Relaxed structures from a DFT study of interstitial O near the interface of amorphous HfO2 on monolayer WS2

They can include metastable forms and reference structures, such as a clean host or a free molecule. Learned potentials proposed many of the starting structures, and made any amorphous part.

A periodic cell (H16Hf92O193S64W32, charge -1, net moment 1 μB), relaxed in HSE06+D3(BJ):
397
Lattice="12.6809 10.9819 0 -12.6808 10.9819 0 0 0 19.6542" pbc="T T T"
S 1.356 1.377 1.542
S -3.396 4.109 1.53
S -0.221 4.112 1.534
S -5.002 6.867 1.52
S -1.812 6.855 1.507
S 1.361 6.864 1.53
S 7.679 6.868 1.511
S -9.732 9.624 1.535
S -3.401 9.631 1.54
S -0.216 9.619 1.509
S 2.944 9.624 1.536
S 6.095 9.621 1.546
S 9.278 9.631 1.536
S -8.171 12.361 1.547
S -5.004 12.355 1.527
S -1.812 12.361 1.548
S 1.354 12.356 1.541
S 4.508 12.361 1.544
S 7.678 12.359 1.522
S 10.871 12.364 1.545
S -6.588 15.099 1.53
S -3.395 15.087 1.527
S -0.223 15.09 1.532
S 6.092 15.102 1.532
S -1.811 17.835 1.5
S 1.363 17.842 1.526
S -0.215 20.604 1.504
S 2.932 4.119 1.559
S 4.5 6.884 1.558
S -6.584 9.622 1.557
S 2.932 15.098 1.56
S 4.504 17.861 1.559
W -1.8 19.671 3.043
W -0.228 0.451 3.085
W -1.812 3.214 3.091
W 1.35 3.201 3.106
W -0.228 5.95 3.073
W -6.578 5.954 3.083
W -3.41 5.952 3.06
W 2.935 5.953 3.101
W 6.104 5.955 3.075
W -8.162 8.702 3.103
W -4.996 8.692 3.077
W -1.8 8.69 3.052
W 1.356 8.695 3.074
W 4.52 8.706 3.1
W 7.682 8.692 3.069
W -9.751 11.445 3.101
W -6.582 11.449 3.097
W -0.229 11.432 3.086
W 2.929 11.445 3.101
W 6.099 11.446 3.09
W -3.415 11.452 3.082
W 9.267 11.453 3.075
W -8.161 14.189 3.099
W -4.995 14.19 3.069
W -1.813 14.194 3.092
W 1.348 14.181 3.104
W 4.52 14.187 3.099
W 7.686 14.191 3.07
W -3.411 16.933 3.052
W -0.228 16.929 3.069
W 2.934 16.932 3.1
W 1.357 19.675 3.066
S 1.335 1.363 4.646
S -3.411 4.132 4.624
S -0.233 4.137 4.641
S -4.984 6.866 4.623
S -1.829 6.863 4.6
S 1.349 6.87 4.638
S 4.534 6.869 4.638
S 7.696 6.867 4.616
S -9.757 9.605 4.642
S -3.392 9.589 4.59
S -0.226 9.591 4.612
S 2.928 9.608 4.646
S 6.116 9.612 4.646
S 9.289 9.588 4.58
S 1.334 12.344 4.643
S -4.997 12.371 4.636
S -1.832 12.352 4.635
S 7.684 12.367 4.631
S 10.847 12.352 4.629
S -6.565 15.113 4.628
S -3.411 15.116 4.622
S -0.234 15.119 4.64
S 6.114 15.108 4.633
S -1.832 17.845 4.59
S 4.527 17.847 4.646
S 1.347 17.851 4.632
S -0.226 20.569 4.603
S 2.943 4.125 4.656
S -6.567 9.612 4.65
S -8.164 12.361 4.654
S 4.519 12.358 4.651
S 2.941 15.102 4.656
H -3.676 10.133 6.71
H 9.053 10.103 6.703
H -1.481 7.529 7.032
H -1.449 18.318 6.99
H -3.661 3.372 7.141
H -3.7 14.383 7.122
O -0.622 2.548 7.334
O -0.792 10.632 7.333
O 11.847 10.634 7.263
O 2.461 12.908 7.255
O -10.172 13.087 7.305
O -0.565 18.438 7.347
H 6.261 5.467 7.409
O 3.58 6.599 7.399
O -0.583 7.562 7.369
O -3.57 10.817 7.374
O 9.122 10.794 7.365
O -0.63 13.544 7.369
O 6.697 6.322 7.535
H 6.282 16.381 7.461
O 1.562 4.752 7.605
O -5.983 6.269 7.556
Hf -1.944 12.148 7.588
Hf 10.7 12.172 7.588
O 1.596 15.698 7.637
O 3.602 17.586 7.639
O -7.372 14.886 7.747
O -8.424 9.812 7.804
O 5.284 14.829 7.816
O 4.293 9.686 7.859
O -3.784 13.828 7.909
O 8.954 13.763 7.903
O 1.91 9.676 8
O -10.824 9.773 7.963
Hf 3.561 4.772 8.243
O -1.756 5.009 8.249
Hf 3.07 11.379 8.331
Hf -9.642 11.504 8.328
O 5.139 12 8.261
O -7.568 12.109 8.267
Hf 3.576 15.709 8.322
O -1.69 15.989 8.298
Hf 0.996 2.881 8.369
Hf 1.054 13.775 8.371
Hf -0.085 20.216 8.372
Hf 0.033 5.832 8.496
O -5.159 9.001 8.471
O 7.569 8.954 8.495
Hf -0.002 9.268 8.493
Hf -9.46 8.222 8.615
Hf -6.14 13.639 8.643
Hf 0.104 16.76 8.582
Hf 3.305 8.034 8.668
Hf 6.529 13.517 8.68
Hf -6.747 10.24 8.802
Hf 5.954 10.14 8.873
O 1.314 7.437 9.073
O 1.275 18.471 9.055
O 1.036 1.134 9.311
Hf 7.176 7.02 9.271
Hf -5.527 7.068 9.251
O 7.469 11.633 9.277
O -5.277 11.717 9.261
O 0.979 12.038 9.326
O -3.633 6.437 9.434
O -2.054 8.882 9.44
Hf -3.644 10.08 9.437
Hf 9.073 10.051 9.429
O -3.575 17.429 9.413
O -2.001 19.807 9.391
O -7.428 8.056 9.527
O -2.286 11.711 9.479
O 10.451 11.677 9.472
O -5.217 15.428 9.541
Hf -3.099 4.42 9.57
O 5.33 8.087 9.608
O 2.924 14.187 9.611
O 7.463 15.31 9.563
Hf -3.079 15.407 9.555
O 3.081 3.294 9.74
O 0.474 4.279 9.823
O 3.781 5.885 9.861
O 0.503 15.198 9.898
O 3.669 16.516 10.207
O -0.618 6.593 10.303
O 3.119 11.134 10.334
O -9.54 11.239 10.344
O 0.386 20.645 10.314
O 0.443 9.629 10.434
O -1.646 3.185 10.524
O 5.902 13.496 10.54
O -6.873 13.663 10.515
O -0.49 17.507 10.459
O -1.657 14.174 10.602
O -6.941 10.485 10.729
O 3.043 19.307 10.728
O 5.756 10.547 10.793
Hf -2.509 7.364 10.931
O 3.062 8.267 10.853
O 8.461 8.54 10.877
O -4.299 8.553 10.861
Hf -2.475 18.331 10.939
O -4.235 13.645 11.004
O -6.239 6.203 11.061
O 6.531 6.241 11.134
O 8.486 13.603 11.09
Hf 0.908 7.763 11.215
Hf -11.605 11.416 11.176
Hf 1.111 11.45 11.227
Hf 0.874 18.914 11.181
O 8.844 10.927 11.338
O -3.933 10.965 11.341
Hf 10.246 12.572 11.34
Hf 4.58 17.982 11.287
O -2.443 5.343 11.363
Hf 4.581 6.861 11.366
Hf -5.749 12.076 11.418
Hf -2.473 12.563 11.354
O -2.458 16.327 11.359
Hf 7.043 12.019 11.463
Hf 2.937 14.938 11.493
Hf -0.483 4.712 11.555
Hf -9.002 13.921 11.583
Hf 6.83 15.117 11.562
Hf -5.721 15.203 11.579
Hf -0.521 15.632 11.65
Hf 3.995 10.135 11.846
O 1.27 5.773 11.938
Hf -8.649 10.266 11.914
O 1.484 16.344 11.991
O -1.062 8.173 12.148
O 1.754 13.267 12.126
O -1.041 19.229 12.129
O -0.68 0.76 12.184
O 1.905 2.042 12.175
O -0.715 11.745 12.205
O 5.021 4.363 12.308
O -7.945 12.269 12.334
O 4.877 15.171 12.321
O -10.668 10.133 12.423
O -7.538 8.603 12.506
O 5.225 8.574 12.486
O 2.088 10.32 12.572
Hf -4.478 9.317 12.759
Hf 8.284 9.304 12.788
O -3.455 7.42 12.999
O 4.587 11.572 13.031
O -3.405 18.381 13.023
O 1.518 18.812 13.036
O -4.513 4.682 13.051
O 1.511 7.976 13.092
O -5.75 10.833 13.113
O -5.766 13.431 13.066
O 6.833 13.405 13.079
O -4.452 15.692 13.104
O 3.76 17.478 13.13
O 7.151 10.868 13.22
O -0.3 3.612 13.251
O 3.766 6.547 13.261
O -2.912 12.712 13.334
O 9.836 12.701 13.335
O -0.407 14.558 13.393
O 2.849 3.937 13.493
O 9.979 9.836 13.532
O -2.788 9.867 13.519
O 2.777 14.985 13.718
O -0.511 17.122 13.679
O -0.521 6.225 13.814
Hf 1.719 6.112 13.938
O -8.572 10.931 13.858
Hf 1.785 17.028 14.001
Hf 1.322 2.62 14.098
Hf -1.672 7.968 14.056
Hf 11.22 11.348 14.149
Hf -1.624 18.919 14.068
O -6.661 5.941 14.217
Hf -1.541 11.365 14.162
Hf 1.303 13.573 14.168
O 6.024 6.029 14.264
Hf -7.666 7.712 14.348
Hf -4.171 14.015 14.347
Hf 8.532 14.004 14.292
Hf -4.634 6.294 14.413
Hf 5.058 7.843 14.353
O -5.527 8.32 14.392
O 7.215 8.346 14.444
Hf 1.579 9.48 14.435
Hf -6.841 11.911 14.414
Hf 1.608 20.404 14.377
Hf 4.6 4.577 14.456
O -0.472 9.616 14.549
Hf 5.887 11.866 14.457
Hf 4.64 15.433 14.452
Hf -4.621 17.301 14.457
O -0.421 20.542 14.54
O -11.116 11.482 14.643
O 1.693 11.543 14.733
O -9.161 8.964 14.94
O 3.528 9.097 14.89
O -7.895 13.547 15.084
Hf -1.123 4.82 15.232
O -2.698 6.221 15.169
O 4.775 13.47 15.164
Hf -1.123 15.765 15.208
O -2.679 17.171 15.184
O -0.268 1.833 15.327
O 0.938 4.537 15.273
O 0.933 15.532 15.344
O 1.312 7.534 15.416
O -0.263 12.75 15.377
O 1.318 18.497 15.38
O -2.506 3.315 15.474
O -4.866 4.54 15.53
O 3.309 5.721 15.531
O -2.51 14.266 15.509
O 3.451 16.821 15.478
O -5.21 12.747 15.554
O 7.524 12.779 15.554
O -4.88 15.539 15.559
O 5.692 10.254 15.651
O -6.913 10.351 15.742
O -2.523 11.531 15.847
O 10.192 11.524 15.805
O -2.79 8.742 15.918
O 9.98 8.707 15.898
O 2.276 2.575 16.052
O 2.257 13.578 16.147
O -7.41 7.811 16.377
O 5.207 7.795 16.411
O -4.841 6.946 16.498
O 7.844 6.966 16.537
O -0.689 17.491 16.491
O -0.723 6.476 16.563
Hf -5.604 8.927 16.592
Hf 7.042 8.915 16.629
O -7.405 15.521 16.604
O 5.284 15.482 16.619
O -11.025 9.663 16.659
O 1.621 9.677 16.695
Hf -11.386 11.696 16.688
Hf 1.27 11.714 16.767
Hf -8.766 9.501 16.88
Hf 3.857 9.491 16.891
Hf -1.443 2.091 17.028
Hf -2.536 7.135 17.143
Hf -1.474 13.079 17.072
Hf 4.228 13.43 17.122
Hf -8.447 13.453 17.063
O -0.826 4.059 17.177
O 8.078 10.521 17.171
O -0.849 15.057 17.192
Hf -2.488 18.108 17.151
Hf 1.248 3.97 17.253
Hf -5.487 5.079 17.34
Hf 0.813 7.704 17.279
Hf 10.273 10.19 17.347
O -4.607 10.531 17.274
O -9.333 11.519 17.272
O 3.329 11.513 17.342
Hf 1.224 14.965 17.32
Hf 0.842 18.706 17.258
Hf -2.436 10.195 17.394
O 12.082 11.118 17.388
Hf -5.491 16.07 17.372
Hf 3.779 5.973 17.46
O -0.632 11.136 17.455
Hf -4.964 12.543 17.527
Hf 7.756 12.545 17.513
Hf 3.806 16.959 17.457
O 3.032 7.9 17.846
O 3.077 18.888 17.828
O 1.634 5.891 17.88
O -1.082 8.492 17.939
O 5.806 12.527 17.926
O -6.903 12.599 17.945
O 1.652 16.9 17.869
O 0.588 2.204 17.988
O 3.244 3.963 18.047
O -1.037 19.453 17.955
O 0.555 13.205 18.06
O 3.256 14.976 18.073
O -7.017 9.386 18.191
O 5.617 9.514 18.163
O -2.957 12.296 18.223
O 9.751 12.259 18.189
O -4.874 14.43 18.167
O 7.803 14.423 18.162
O -3.525 5.66 18.251
O -3.705 8.508 18.318
O 9.021 8.542 18.303
O -3.511 16.65 18.261
O -7.017 6.101 18.54
H 5.78 10.422 18.455
H -3.151 4.873 18.649
O 5.641 6.057 18.562
H -6.81 10.224 18.616
H -3.14 15.853 18.645
H -6.857 6.947 18.965
H 5.79 6.807 19.142
H -3.829 8.364 19.255
H 8.949 8.435 19.252

A periodic cell (H16Hf92O193S64W32, charge -2), relaxed in HSE06+D3(BJ):
397
Lattice="12.6809 10.9819 0 -12.6808 10.9819 0 0 0 19.6542" pbc="T T T"
S 1.394 1.423 1.546
S -3.362 4.154 1.526
S -0.188 4.155 1.533
S -4.972 6.916 1.517
S -1.78 6.898 1.5
S 1.394 6.906 1.524
S 7.712 6.91 1.509
S -9.696 9.674 1.544
S -3.374 9.68 1.534
S -0.184 9.665 1.496
S 2.977 9.671 1.524
S 6.129 9.67 1.536
S 9.316 9.678 1.523
S -4.976 12.405 1.535
S -1.786 12.41 1.541
S 1.386 12.407 1.528
S 4.543 12.412 1.534
S 7.711 12.408 1.516
S 10.907 12.41 1.54
S -6.555 15.143 1.535
S -3.366 15.133 1.53
S -0.192 15.14 1.528
S 6.126 15.153 1.528
S -1.778 17.88 1.5
S 1.397 17.893 1.529
S -0.177 20.651 1.503
S 2.968 4.163 1.562
S 4.535 6.929 1.552
S -6.552 9.681 1.579
S -8.136 12.408 1.558
S 2.966 15.152 1.557
S 4.538 17.915 1.562
W -1.768 8.736 3.041
W -1.766 19.719 3.038
W -0.194 0.498 3.084
W 1.383 3.249 3.108
W -1.779 3.258 3.09
W -6.545 6.002 3.081
W -3.378 5.998 3.055
W -0.196 5.995 3.069
W 2.969 6.001 3.099
W 6.137 6.004 3.075
W -4.961 8.739 3.079
W 1.389 8.742 3.062
W 7.716 8.74 3.059
W -8.13 8.75 3.113
W 4.553 8.754 3.089
W -9.717 11.495 3.111
W -6.549 11.503 3.114
W -3.383 11.499 3.08
W -0.197 11.478 3.071
W 2.962 11.494 3.087
W 6.132 11.495 3.082
W 9.3 11.499 3.068
W -8.128 14.238 3.106
W -4.961 14.238 3.077
W -1.779 14.241 3.09
W 1.381 14.229 3.096
W 4.555 14.235 3.092
W 7.719 14.237 3.066
W -3.377 16.981 3.054
W -0.195 16.977 3.069
W 2.97 16.983 3.102
W 1.39 19.724 3.072
S -3.378 4.178 4.62
S -0.203 4.184 4.641
S -4.95 6.911 4.622
S -1.797 6.912 4.591
S 1.381 6.92 4.631
S 4.566 6.923 4.635
S 7.729 6.92 4.613
S -3.353 9.633 4.585
S -0.192 9.638 4.599
S 9.32 9.635 4.571
S 2.96 9.658 4.633
S 6.149 9.661 4.635
S -4.957 12.421 4.645
S -1.794 12.394 4.629
S 1.365 12.389 4.628
S 4.55 12.404 4.641
S 7.716 12.412 4.625
S 10.88 12.393 4.629
S -6.532 15.166 4.633
S -3.374 15.165 4.625
S -0.199 15.164 4.637
S 6.147 15.155 4.628
S -1.797 17.897 4.592
S 1.38 17.898 4.635
S -0.197 20.617 4.604
S 1.365 1.413 4.65
S 2.973 4.176 4.659
S -9.726 9.654 4.653
S -6.53 9.658 4.659
S -8.134 12.414 4.667
S 2.975 15.147 4.651
S 4.564 17.892 4.65
H 9.092 10.073 6.712
H -3.646 10.156 6.695
H -1.47 7.452 7.039
H -1.38 18.295 7.032
H -3.442 3.338 7.105
H -3.657 14.396 7.132
O 2.451 12.831 7.224
O -0.767 10.608 7.327
O 11.909 10.563 7.318
O -10.162 13.005 7.333
O -0.549 2.494 7.36
H 6.27 5.451 7.392
O 3.58 6.542 7.372
O -0.565 7.508 7.355
O -3.538 10.841 7.357
O 9.172 10.76 7.375
O -0.578 13.531 7.356
O -0.504 18.396 7.411
O -5.951 6.239 7.54
O 6.71 6.304 7.52
H 6.34 16.338 7.454
O 3.607 17.588 7.541
O 1.585 4.684 7.622
Hf -1.896 12.141 7.588
Hf 10.767 12.128 7.617
O 1.598 15.665 7.635
O -7.358 14.855 7.723
O 4.295 9.618 7.845
O 5.292 14.801 7.762
O -8.4 9.751 7.863
O 9.142 13.726 7.861
O -3.745 13.839 7.917
O 1.907 9.612 7.979
O -10.779 9.684 8.042
Hf 3.576 4.721 8.242
O -1.733 4.986 8.204
O 5.108 11.935 8.244
Hf 3.597 15.724 8.243
Hf 3.062 11.301 8.313
O -7.552 12.085 8.252
Hf 1.045 2.816 8.436
O -5.142 9.03 8.42
Hf -9.633 11.424 8.362
Hf 1.112 13.734 8.355
O -1.618 15.918 8.366
Hf 0.058 5.776 8.495
O 7.579 8.921 8.486
Hf -0.01 9.216 8.48
Hf -0.034 20.173 8.464
Hf -6.122 13.625 8.644
Hf 0.146 16.729 8.622
Hf 3.313 7.964 8.658
Hf 6.474 13.462 8.673
Hf 3.297 19.101 8.703
Hf -6.713 10.261 8.794
Hf 5.952 10.086 8.865
O 1.32 7.388 9.072
O 1.339 18.392 9.136
Hf -5.519 7.11 9.209
O -5.248 11.736 9.236
Hf 7.185 6.976 9.273
O 7.454 11.614 9.254
O 0.991 12.014 9.322
O 1.044 1.055 9.363
O -3.639 6.388 9.404
O -2.047 8.856 9.4
Hf 9.072 10.025 9.432
Hf -3.62 10.083 9.42
O -3.552 17.403 9.399
O -1.994 19.792 9.433
Hf -3.076 4.386 9.518
O -7.419 7.96 9.533
O 10.462 11.635 9.493
O -2.246 11.704 9.474
O 2.99 14.166 9.532
O 7.513 15.147 9.494
O -5.226 15.437 9.536
O 5.34 8.046 9.597
Hf -3.083 15.381 9.579
O 3.093 3.244 9.75
O 0.471 4.243 9.843
O 3.783 5.871 9.831
O 0.696 15.182 10.047
O 3.553 16.589 10.082
O -0.627 6.558 10.286
O 3.117 11.08 10.312
O 0.443 9.598 10.415
O -9.499 11.21 10.368
O -0.532 17.476 10.45
O 0.455 20.552 10.412
O -1.66 3.155 10.525
O 5.854 13.471 10.535
O -6.868 13.643 10.503
O -1.605 14.177 10.6
O -6.852 10.467 10.734
O 3.063 8.226 10.847
O -4.285 8.546 10.806
O 5.763 10.5 10.786
O -6.146 6.098 10.932
Hf -2.527 7.328 10.904
O 8.44 8.509 10.876
O 3.119 19.231 10.878
O -4.202 13.667 10.972
Hf -2.488 18.32 10.956
O 6.53 6.229 11.145
O 8.466 13.551 11.136
Hf 0.895 7.728 11.206
Hf -11.56 11.349 11.248
Hf 1.105 11.42 11.22
Hf 0.913 18.777 11.25
O 8.817 10.898 11.334
O -3.918 10.965 11.306
Hf 10.239 12.542 11.345
Hf -2.457 12.562 11.345
Hf 2.714 15.006 11.347
O -2.454 5.312 11.351
Hf 4.572 6.814 11.365
Hf -5.738 12.093 11.441
O -2.491 16.306 11.387
Hf 4.665 17.725 11.417
Hf 7.018 12.002 11.471
Hf 6.829 15.089 11.501
Hf -0.497 4.684 11.57
Hf -8.971 13.81 11.599
Hf -5.731 15.196 11.59
Hf -0.564 15.647 11.692
Hf -8.573 10.039 11.822
Hf 3.995 10.09 11.829
O 1.261 5.746 11.936
O 1.43 16.554 11.994
O -1.085 8.14 12.12
O 1.722 13.273 12.079
O -1.045 19.177 12.148
O -0.68 0.734 12.204
O 1.888 2.029 12.2
O -0.72 11.719 12.191
O 4.809 15.502 12.167
O 4.987 4.344 12.281
O -7.193 8.365 12.289
O -7.95 12.189 12.386
O 5.225 8.531 12.481
O -10.546 10.189 12.535
O 2.09 10.297 12.553
Hf -4.518 9.312 12.724
Hf 8.246 9.293 12.787
O -4.582 4.703 13.032
O -3.508 7.411 12.976
O 4.583 11.549 12.992
O -5.798 13.499 13.011
O -3.418 18.382 13.035
O 1.496 7.958 13.077
O 6.755 13.433 13.051
O -4.452 15.686 13.107
O 1.458 18.88 13.129
O 3.739 6.521 13.242
O -5.593 10.942 13.175
O 7.146 10.888 13.24
O -0.312 3.591 13.277
O -2.922 12.704 13.313
O 9.799 12.696 13.332
O 3.722 17.633 13.308
O -0.412 14.551 13.378
O 2.853 3.896 13.525
O -2.799 9.833 13.482
O 9.951 9.819 13.528
O 2.729 15.053 13.605
O -8.092 10.123 13.725
O -0.561 17.106 13.714
O -0.534 6.211 13.79
Hf 1.713 6.091 13.931
Hf -1.71 7.957 14.033
Hf 1.332 2.594 14.133
Hf -1.565 11.334 14.143
Hf 1.3 13.59 14.143
Hf 1.724 17.077 14.07
Hf -1.627 18.942 14.078
O -6.713 6.121 14.208
Hf 11.161 11.355 14.153
O 6.005 5.984 14.255
Hf 5.029 7.789 14.345
Hf -7.67 8.071 14.313
Hf -4.229 13.961 14.34
Hf 8.491 14.033 14.258
Hf -4.696 6.328 14.406
O 7.183 8.332 14.436
Hf 1.57 9.467 14.415
Hf -7.009 11.732 14.362
Hf 5.837 11.91 14.441
Hf 4.578 15.617 14.42
Hf -4.635 17.281 14.448
Hf 4.598 4.502 14.458
O -5.483 8.453 14.471
O -0.479 9.595 14.515
Hf 1.611 20.435 14.456
O -0.428 20.601 14.545
O -10.939 11.487 14.747
O 1.692 11.542 14.694
O 3.528 9.087 14.859
O -2.717 6.218 15.145
O -7.963 13.43 15.081
O 4.746 13.568 15.078
Hf -1.139 4.812 15.2
O -9.337 8.782 15.235
O -2.703 17.19 15.205
O -0.258 1.744 15.325
O 0.93 4.525 15.276
O -0.276 12.728 15.347
O 0.87 15.513 15.339
Hf -1.181 15.757 15.256
O -2.531 3.31 15.434
O 1.32 7.518 15.4
O 1.127 18.502 15.449
O -4.915 4.565 15.501
O 3.331 5.707 15.515
O -5.293 12.693 15.508
O 7.496 12.804 15.518
O -2.544 14.242 15.499
O -4.892 15.514 15.547
O 3.261 16.685 15.574
O 5.672 10.299 15.66
O -2.548 11.503 15.825
O 10.152 11.527 15.823
O -2.746 8.729 15.911
O 9.954 8.723 15.913
O -7.026 10.36 15.928
O 2.246 2.579 16.106
O 2.241 13.588 16.104
O -7.418 7.795 16.378
O 5.208 7.806 16.392
O -0.718 6.461 16.54
O -4.835 6.95 16.502
O 7.814 6.947 16.529
Hf -5.633 8.894 16.642
Hf 7.027 8.92 16.611
O -7.42 15.451 16.587
O 5.255 15.533 16.59
O -0.768 17.411 16.636
O 1.618 9.672 16.665
Hf 1.264 11.711 16.727
O -11.112 9.652 16.817
Hf -11.406 11.68 16.771
Hf 3.855 9.503 16.858
Hf -1.478 2.081 17.02
Hf -8.8 9.458 17.034
Hf -1.496 13.041 17.049
Hf 4.21 13.47 17.045
O -0.855 4.045 17.148
Hf -2.526 7.115 17.125
Hf -8.466 13.421 17.085
O 8.044 10.543 17.175
O -0.875 14.997 17.204
Hf -2.56 18.108 17.172
Hf 1.219 3.967 17.268
Hf -5.522 5.104 17.326
Hf 0.812 7.698 17.262
O -4.617 10.499 17.291
O 3.325 11.525 17.278
Hf 1.203 14.955 17.309
Hf 0.767 18.683 17.343
Hf -2.443 10.174 17.389
Hf 10.226 10.195 17.37
O -0.64 11.113 17.429
O 12.021 11.132 17.444
O -9.38 11.512 17.387
Hf -5.508 16.03 17.356
Hf 3.758 5.954 17.451
Hf -5.008 12.502 17.473
Hf 7.722 12.57 17.476
Hf 3.765 16.941 17.491
O 3.029 7.893 17.816
O 1.624 5.889 17.883
O -1.068 8.465 17.945
O 5.773 12.561 17.869
O 1.598 16.866 17.927
O 0.546 2.213 18.022
O -6.915 12.616 17.985
O 0.569 13.176 18.039
O 3.044 18.839 17.957
O -1.121 19.459 17.995
O 3.23 3.964 18.057
O -4.86 14.393 18.124
O 7.758 14.444 18.144
O 3.241 14.95 18.08
O -3.532 5.652 18.237
O 5.601 9.5 18.157
O -2.976 12.262 18.198
O 9.706 12.305 18.189
O -3.683 8.486 18.323
O 8.916 8.544 18.299
O -6.996 9.205 18.312
O -3.564 16.642 18.287
O 5.62 6.033 18.54
H 5.773 10.404 18.454
H -3.174 4.847 18.616
O -7.033 6.111 18.558
H -3.184 15.838 18.648
H -6.897 7.01 18.876
H -6.755 9.959 18.855
H 5.778 6.812 19.076
H 8.796 8.428 19.241
H -3.785 8.308 19.257
